r2SCAN with HSE06 band edges predicts that the Li_i defect in tantalum pentoxide (Ta2O5) [Cm, monoclinic] (in the growth that favours it most) (remark: further charges may be stable) has a defect formation energy with E_F halfway between the VBM and CBM of -0.29 eV.